Simulation summary

ordered MnTa₀.₅Nb₀.₅O₄ (space group P2, no. 3) / SevenNet-0 (machine-learned potential) (remark: without LO-TO splitting) / ω_max(Γ): 743 1/cm
Pb₄SnSe₄Te (space group R3m, no. 160) / PET-OMAD-S (machine-learned potential) (remark: without LO-TO splitting) / ω_max(Γ): 150 1/cm